Calculated properties

r²SCAN on HSE06 geometries predicts that the complex formed by Si-site Ga and Li in an interstitial position (Ga_Si–Liᵢ) in low quartz (SiO₂) (charge -1, spin 1/2, about C1 symmetry, nucleus: O with 1 Si at 1.57 Å and 1 Ga at 1.88 Å, 1.88 Å from the atom with the most spin) (remark: this charge is never the stable one) has a spin-up minus spin-down electron count in the atom's Voronoi cell of 0.128 electrons.
rev-vdW-DF2 predicts that the Si₃H₈* → SiH₃SiH₂* + SiH₃* step on Si-terminated C54 TiSi₂(111) at a CH₃ pre-coverage of 10.3 nm⁻² (slab area 1.36 × 10⁻¹⁴ cm² per cell) (remark: this method missed its lab check on clean surfaces' barriers; the layer has a lower arrangement that the search missed; the surface itself rearranges; may include a further rebuilding of the surface; only an estimate, as no saddle converged) has a transition-state level on the energy profile, with the gas-phase reactant as zero of 2.54 eV.
r²SCAN on HSE06 geometries predicts that N on O's site next to Ti on Hf's site in monoclinic HfO2 (P21/c) (charge +2, spin 1/2, on the O site with 3 Hf at a mean 2.08 Å, about C1 symmetry, nucleus: Hf with 7 O at 2.02 to 2.25 Å, 3.04 Å from the atom with the most spin) (remark: hardly checked against measurements for such a metal; the isotropic part lacks core polarization) has an isotropic component of the ¹⁷⁷Hf hyperfine tensor of 30.4 MHz and a ¹⁷⁷Hf dipolar HFC A_dip (A∥ = A_iso + 2A_dip) of 2.71 MHz.
RPBE//rev-vdW-DF2 gives the reaction Ir(cod)(Cp)* → Ir(Cp)* + cod* on Ir(211) precovered with 7.7 NH per nm² (1.82 nm² cell, cod: 1,5-cyclooctadiene) (remark: an adsorbate's ring lies on the surface, and has nearly left its metal; DFT didn't follow the whole path; the reactant is unbound in this method, so this means little) an activation barrier relative to the adsorbed reactant of 0.20 eV.
r²SCAN on r²SCAN+rVV10 geometries predicts that a Zn atom (bonded to 3 O of the surface) of the adsorbed product of the step O-H* + O-ZnEt* → (O)2Zn* + C2H6 (earlier: ZnEt2 binds at O-H and loses Et as C2H6) on amorphous InGaZnO4 with 6.9 OH per nm² (coverage 0.86 per nm²) (remark: one small patch, and a learned potential made the glass; the surface is metastable, as it has a lower form; the product may have lower forms) has a ground-state partial charge on Zn from Bader analysis of 1.25 e, an atoms-in-molecules (AIM) charge on Zn with the core vacancy present and its charge counted of 1.81 e and an increase in the adsorbate's Bader electron population with the core hole (an overestimate of the charge transfer) of 0.44.
HISS predicts that V_O near the a-La₂O₃/a-SiO₂ interface (a-La₂O₃, 3.1 Å from interface 1, 4-La-bonded site, EF at a-La₂O₃ VBM, chemical potential from the O₂ molecule) (remark: one site in one model; not converged with the cell's size; not checked against measurements) has a formation energy of the -2 charge state of 16.46 eV.
rev-vdW-DF2 predicts that RhH(PF₃)₄* dissociation to RhH(PF₃)₃* + PF₃* on PF₃-precovered Rh(111) (1.9 PF₃ nm⁻²) (slab area 1.57 × 10⁻¹⁴ cm² per cell) (remark: this method missed its lab check on clean surfaces' barriers; it binds differently on the clean surface; the clean surface's value is doubtful) has a coverage-induced shift of the transition-state energy from its clean-surface value, both relative to the gas phase of -0.63 eV.
HISS predicts that interstitial H near the interface of orthorhombic HfO2(100) on amorphous SiO2 (4.0 Å into the orthorhombic HfO2 from interface 2, bonded to 1 O at charge +1, bonded to 3 Hf at charge -1) (remark: one site in one model; the H stays a proton, with its electrons on the stack's own atoms; the same calculation in HSE06 missed its lab check) has an effective correlation energy U_eff at charge state 0 of -2.60 eV.
BEEF-vdW on rev-vdW-DF2 geometries predicts that an ordered monolayer of the thiol C7H8S (R-SH → RS* + H*, R = benzyl, H* on a surface anion) on bare monoclinic WO₃(001) substrate (1.84 molecules/nm², 1 per cell) (remark: not checked against measurements; protons moved, so the layer isn't quite the equation's product) has an energy change per molecule on reaction of the gas with the uncoated surface (negative if energy is released) of -0.79 eV.
HSE06 ΔSCF on r²SCAN+rVV10 geometries predicts that an S atom (in F3S; bonded to 3 F, and to O of the surface) of reacted SF4 (split into F3S (on O and Zr) and F (on Zr)) on bare monoclinic ZrO2(-111) (coverage 0.75 per nm²) (remark: not checked against measurements; other products may be lower; less sure, as electrons probably drifted into a level that the hole pulls down) has a ΔEB(S 2p3/2) relative to S bound to 4 F in SF₄(g) of -2.79 eV.
r²SCAN on r²SCAN+rVV10 geometries predicts that a C atom (in C8H24N4Ta; bonded to 3 H and N; one of 8 alike) of the adsorbed product of the step O-H* + Ta(NMe2)5 → O-Ta(NMe2)4* + HNMe2 on hydroxylated (0001) slab of hexagonal La₂O₃ (OH coverage: 10.0 nm⁻²) (0.83 nm⁻² coverage) (remark: one of several forms of this termination; the surface is metastable, as it has a lower form; the product may have lower forms; a little less sure, as it converged slowly) has an atoms-in-molecules (AIM) charge on C with the core vacancy present and its charge counted of -0.74 e and an increase in the adsorbate's Bader electron population with the core hole (an overestimate of the charge transfer) of 0.17.
rev-vdW-DF2//r²SCAN+rVV10 gives the clean Ag(111) surface after uptake of 1.2 O atoms/nm² (periodic surface cell, 0.86 nm² in area) (remark: r2SCAN+rVV10 missed its lab check on level shifts) a vacuum level relative to the Fermi level of 5.10 eV and a shift in work function (ΔΦ) caused by the surface modification of 0.37 eV.
r²SCAN+rVV10 gives monoclinic P21/c HfO₂ co-doped with Mg (6.25%) and Mo (6.25%) on the cation sublattice (unstressed, disorder represented by a single Hf₂₈Mg₂Mo₂O₆₄ quasirandom cell) (remark: not checked against measurements) a polycrystalline bulk modulus in the Hill approximation of 177 GPa and a Hill shear modulus, GH of 95 GPa.
harmonic transition-state theory on rev-vdW-DF2 gives the reaction Al(iPr-amd)(CH3)2* → Al(iPr-amd)(CH3)* + CH3* on Al/Ni-terminated NiAl(110) (iPr-amd: N,N'-diisopropylacetamidinate) (remark: this method missed its lab check on barriers) a log10 of the reactive sticking coefficient at 300 °C of -1.9.
DD-r²SCAN predicts that the complex formed by Y-site Hf and O-site N (HfY–NO) in bixbyite Y₂O₃ (lowest-energy configuration for each charge state) (remark: its two charges lie on unlike sites or axes; not checked against measurements) has a (0/−) acceptor level above the valence band of 6.22 eV, a pressure coefficient of the (0/-1) transition level relative to the valence band maximum of 22 meV/GPa and a pressure coefficient of the energy separation from the (0/-1) level up to the CBM of 7 meV/GPa.
r²SCAN+rVV10 predicts that a Co atom (bonded to 5 C and Co) of intact adsorbed dicobalt hexacarbonyl tert-butylacetylene on clean Ge(100)-p(2×2) with buckled dimers (0.78 nm⁻² coverage) (remark: partly dissociated, with a bond stretched by over 18%) has a shortest Co–C bond length of 1.76 Å, a longest Co–C bond length of 2.03 Å, a Co-Co bond distance of 2.49 Å and a Δz above the uppermost heavy atom of the adsorbate-free surface of 3.3 Å.